Calculated properties

At the hybrid DFT (HSE06) level, a nitrogen–niobium defect pair (N_O–Nb_Hf) in monoclinic HfO2 (space group P21/c, No. 14) (charge-state-specific ground-state geometry) (remark: not checked against measurements) shows a relaxation volume ΔV_rel of the -1 charge state, Fermi energy at the valence band edge of 0.4 Å3 and a relaxation volume for q = -1, E_F at the CBM of 0.3 Å3. According to hybrid DFT (HSE06), an yttrium–vacancy defect pair (Y_Al–V_Al) in α-Al2O3 (space group R-3c, No. 167) (charge-state-specific ground-state geometry) (remark: not checked against measurements) has a relaxation volume ΔV_rel of the -1 charge state, Fermi energy at the valence band edge of 16.2 Å3, a relaxation volume for q = -1, E_F at the CBM of 8.0 Å3, a ∂E^f/∂ε_biax, (001) plane, tensile ε > 0, q = -1, E_F = VBM of -360 meV/%, a rate of change of the formation energy with uniaxial-stress tensile strain along [100], q = -1, Fermi energy at the valence band edge, lowest value over orientations of -211 meV/% and a maximum strain derivative of the defect formation energy over orientations, uniaxial tension along [100], charge state -1, Fermi level at the VBM of -40 meV/%. At the DFT (r2SCAN) level, a boron–sulfur defect pair (B_C–S_C) in diamond (C) (charge-state-specific ground-state geometry) shows a relaxation volume ΔV_rel of the +1 charge state, Fermi energy at the valence band edge of 9.0 Å3, a relaxation volume for q = +1, E_F at the CBM of 9.8 Å3, a ∂E^f/∂ε_biax, (001) plane, tensile ε > 0, q = +1, E_F = VBM of -451 meV/%, a rate of change of the formation energy with uniaxial-stress tensile strain along [110], q = +1, Fermi energy at the valence band edge, lowest value over orientations of -228 meV/% and a maximum strain derivative of the defect formation energy over orientations, uniaxial tension along [110], charge state +1, Fermi level at the VBM of -217 meV/%. According to RPBE, the tin–vacancy pair (Sn_Au–V_Au) in face-centered cubic Au (ground-state configuration along the migration path) (remark: a rival form or path lies close; the same calculation in PBEsol missed its lab check) has a relaxation volume of -1.6 Å3. At the hybrid DFT (HSE06) level, Ag on Ga's site in CuAu-I ordered InGaAs2 (space group P-4m2) (an ordered alloy, in its lowest form at each charge) (remark: not checked against measurements) shows a relaxation volume ΔV_rel of the -2 charge state, Fermi energy at the valence band edge of 7.9 Å3, a relaxation volume for q = -2, E_F at the CBM of -25.4 Å3, a ∂E^f/∂ε_biax, (001) plane, tensile ε > 0, q = -2, E_F = VBM of 17 meV/% and a strain derivative of the defect formation energy, dE_f/dε, for uniaxial tensile stress along [100] (tetragonal cell axes), q = -2, E_F at the VBM of 8 meV/%. According to hybrid DFT (HSE06), a hafnium–magnesium defect pair (Hf_Ga–Mg_Ga) in monoclinic Ga2O3 (charge-state-specific ground-state geometry) (remark: not checked against measurements) has a relaxation volume ΔV_rel of the +1 charge state, Fermi energy at the valence band edge of 11.9 Å3 and a relaxation volume for q = +1, E_F at the CBM of 19.3 Å3. According to DFT (r2SCAN), an yttrium–vacancy defect pair (Y_Hf–V_O) in HfSiO4 (space group I41/amd, No. 141) (charge-state-specific ground-state geometry) (remark: the pair may not be bound; not checked against measurements) has a relaxation volume ΔV_rel of the -2 charge state, Fermi energy at the valence band edge of 7.1 Å3 and a relaxation volume for q = -2, E_F at the CBM of -0.9 Å3. At the hybrid DFT (HSE06) level, a chlorine–phosphorus defect pair (Cl_C–P_Si) in 4H-SiC (space group P63mc, No. 186) (charge-state-specific ground-state geometry) (remark: not checked against measurements) shows a V_rel (q = 0) of 12.2 Å3, a rate of change of formation energy with (001) in-plane biaxial tensile strain at charge 0 of -262 meV/%, a minimum ∂E_form/∂ε over orientations, uniaxial tension along [100] with lateral relaxation, charge state 0 of -120 meV/% and a highest slope of formation energy vs. tensile strain among defect orientations, uniaxial stress along [100], charge 0 of -71 meV/%.